DFT results

formula & space group & case & method & result \\
\hline
Nb4N3 & I4/mmm & interstitial B, most stable site, B next to 6 Nb & DFT-r2SCAN & lowest of the three local vibrational mode energies of B (host atoms fixed) 79 meV; energy quantum of the second-highest of the three localised boron vibrations with the host held fixed 79 meV; energy of the highest of the three local vibrational modes of B in a frozen host lattice 93 meV \\
wolfram (W) & Pm-3n, cubic & B_i migration, rate-limiting transition state for 3D diffusion, B adjacent to 5 W & DFT-r2SCAN & ħω of B (softer of two modes perpendicular to the path, fixed host) 68 meV; ħω of B (stiffer of two modes perpendicular to the path, fixed host) 120 meV \\